Simulation summary

We ran HSE06 on HfSc₃Zn₄ in P4/mmm and found that its calculated bandgap energy is 0.0 eV.

We ran HSEsol on NbSe4 in P4/mcc and found that its calculated bandgap energy is 0.0 eV.

When V2NiSi in P4/mmm is calculated with HISS, the calculated bandgap energy is 0.0 eV.

When tetragonal strontium tungstate is calculated with sX-LDA, the calculated bandgap energy is 5.9 eV.

When Cu7Sn in Fm-3m is calculated with r2SCAN+SOC, the calculated bandgap energy is 0.0 eV.

When CdMg₂O₆Zn₃ in P3m1 ((101̄0) biaxial strain, ε∥ = +1.6%, ε⊥ = 0) is calculated with HSE06, the calculated bandgap energy is 2.8 eV.

We ran PBE0 on ordered LiBa₀.₅Ca₀.₅As in P3̄m1 and found that its calculated bandgap energy is 1.9 eV.

We ran PBEsol on CaScCu2Pb2 in P-3m1 (+1.5% biaxial strain in the (0001) plane) and found that its calculated bandgap energy is 0.0 eV.

We ran r2SCAN on Ca₂Ir₂SiZn in P4mm and found that its calculated bandgap energy is 0.0 eV.

When IrSiTa in F4̄3m (ε_[111] = -3%, uniaxial) is calculated with vdW-DF-C09, the calculated bandgap energy is 0.6 eV.

When BaAuZn2 in R3m is calculated with WC, the calculated bandgap energy is 0.0 eV.

We ran HSEsol on ordered MgSe₀.₅Te₀.₅ in R3̄m and found that its calculated bandgap energy is 1.1 eV.